Simulation summary

[HSE] orthorhombic Nb6Mo5Mn (space group No. 71) (remark: doubtful: it includes the strain energy of another functional's geometry): ΔEf = 0.02 eV/atom
[r2SCAN+rVV10] Sn4Ge4S3Se5 (space group Pm): unit-cell edge length a = 9.017 Å, b lattice parameter = 3.905 Å, unit cell dimension c = 11.12 Å
[LDA] tetragonal iron indium sulfide (FeIn2S4) (space group No. 121), (101) facet, 9.9 Å thick: DOS within ~0.2 eV of EF = 0.438 states/eV per atom, near-EF spin polarization = -99.83 %, largest atomic spin magnetic moment = 2.991 μ_B
[HSE] orthorhombic Ag2FeSnS4 (space group No. 42), bismuth-on-tin substitution, 1-in-4 replacement: calculated largest gap near EF = 0.567 eV, calculated ε(lowest unoccupied) − ε(highest occupied) = 0.000 eV